Simulation summary

| Crystal | Method | Remark | Result |
|---|---|---|---|
| ligand-exchange pathway from NbBr5 + AlH3 to NbHBr4 + AlH2Br in the gas phase | CCSD(T)//ωB97X-D3(BJ) | not checked against measurements; its basis overbinds saddles with such heavy atoms, so the barrier is probably too low | relative enthalpy ΔH of the singlet TS in step 2 of 2 at 298 K (separated reactants as zero) -110.5 kJ mol⁻¹ |
| O-atom transfer RhCl(CO)2(g) + N2O(g) → RhOCl(CO)2(g) + N2(g) | PW6B95-D3(BJ)//ωB97X-D3(BJ) | the same calculation in ωB97M-V missed its lab check on activation energies; part of the path wasn't followed, so the barrier may be higher | transition-state enthalpy at 298 K (relative to the separated reactants, triplet path) 179.6 kJ/mol |
| gas-phase ligand exchange CoCp2 + AlCl3 → CoCpCl + AlCpCl2 | PW6B95-D3(BJ)//ωB97X-D3(BJ) | not checked against measurements; spin-contaminated | transition-state enthalpy at 298 K (relative to the separated reactants, doublet path, step 2 of 2) -26.8 kJ/mol |
| gas-phase addition reaction of MoOF4 with BCl3 giving Mo(BCl2O)ClF4 | PW6B95-D3(BJ)//ωB97X-D3(BJ) | not checked against measurements | relative enthalpy ΔH of the singlet TS in step 2 of 2 at 298 K (separated reactants as zero) 35.4 kJ mol⁻¹ |